Simulation summary

Calculations on Si2GeC2 (space group Cm) with GGA-PBEsol yield a density of states within about 0.4 eV of the Fermi level of 0.093 states/eV per atom and an energy of mixing from Ge3C2 and Si3C2 in the Imm2 structure of -34.05 meV/atom.
Calculations on a neutral Mn-on-Ag antisite in Mn2Pd9Ag (space group P4/mmm) (48-atom cell) with GGA-PBEsol yield a density of states within about 0.4 eV of the Fermi level of 1.011 states/eV per atom, a spin polarisation near the Fermi level of 6.56 %, a net spin moment of the cell of 42.51 μB and a largest spin moment on one atom of 3.979 μB.
Calculations on Ba₃Cr₂O₈ (space group #166) with vdW-DF2 yield a density of states within about 0.4 eV of the Fermi level of 0.402 states/eV per atom, a spin polarisation near the Fermi level of 98.87 % and a largest spin moment on one atom of 0.859 μB.
Calculations on a neutral interstitial O atom (Oᵢ) in Co₈Pt (space group #139) (27 atoms/cell) with HSE (remark: doubtful: the cells may be in different spin or electronic states, so their differences needn't come from the stated change) yield a density of states within about 0.4 eV of the Fermi level of 0.268 states/eV per atom, a spin polarisation near the Fermi level of -28.81 %, a net spin moment of the cell of 48.22 μB and a largest spin moment on one atom of 2.195 μB.
Calculations on Co substituting for Pt (10-fold site) in Pt8Al21 (space group I41/a) (1 in 16) with MN12-SX yield a density of states within about 0.4 eV of the Fermi level of 0.171 states/eV per atom.
With GGA-PBEsol, we obtain for a neutral Co-on-Zn antisite defect (CoZn) in CoRhTiZn (space group #216) (32 atoms/cell) a density of states within about 0.4 eV of the Fermi level of 0.469 states/eV per atom, a spin polarisation near the Fermi level of -24.53 %, a net spin moment of the cell of 2.661 μB and a largest spin moment on one atom of 1.730 μB.
Calculations on a Hf dopant on a Ti site (HfTi) (next to 4 Co, 4 Mo and 6 Ti) in Co₃MoTi₄ (space group #123) (1 in every 16 substituted) with GGA-PBEsol yield a density of states within about 0.4 eV of the Fermi level of 1.006 states/eV per atom.
Calculations on In₆LaY (space group #123) with r2SCAN+D3(BJ) yield a density of states within about 0.4 eV of the Fermi level of 0.424 states/eV per atom.
Calculations on a Zr dopant on a La site (ZrLa) in CaCoLa₂O₆ (space group #148) (1 in every 8 substituted) with r2SCAN+rVV10 yield a density of states within about 0.4 eV of the Fermi level of 0.115 states/eV per atom, a spin polarisation near the Fermi level of -55.14 %, a net spin moment of the cell of 7 μB and a largest spin moment on one atom of 3.026 μB.
With GGA-PBEsol, we obtain for an Ag dopant on an Au site (AgAu) in AuGeLaZn₂ (space group #107) (1 in every 5 substituted) a density of states within about 0.4 eV of the Fermi level of 0.388 states/eV per atom.
With WC, we obtain for ZrTaNb9 (space group Cm) a density of states within about 0.4 eV of the Fermi level of 1.450 states/eV per atom.
Calculations on a Zn dopant on an Al site (ZnAl) (site 1 of 3) in Al₅In (space group #123) (1 in every 20 substituted) with DFT-LDA (remark: doubtful: the k-mesh, or the interpolation on it, may be too coarse) yield a density of states within about 0.4 eV of the Fermi level of 0.388 states/eV per atom.
With r2SCAN+rVV10, we obtain for Fe₅Mn₂Ni₃ (space group #10) a density of states within about 0.4 eV of the Fermi level of 0.655 states/eV per atom, a spin polarisation near the Fermi level of -52.95 % and a largest spin moment on one atom of 3.497 μB.
With r²SCAN, we obtain for Ag₄Al₃ (space group #8) a density of states within about 0.4 eV of the Fermi level of 0.271 states/eV per atom.
Calculations on Fe₆GeSiSn (space group #174) with TASK yield a density of states within about 0.4 eV of the Fermi level of 0.528 states/eV per atom, a spin polarisation near the Fermi level of -45.91 % and a largest spin moment on one atom of 2.706 μB.
With r²SCAN, we obtain for a neutral vacancy on the Ag sublattice (VAg) (next to 10 Ag and 2 Cr) in Ag₈Cr (space group #139) (27 atoms/cell) a density of states within about 0.4 eV of the Fermi level of 0.285 states/eV per atom, a net spin moment of the cell of 13.8 μB and a largest spin moment on one atom of 4.156 μB.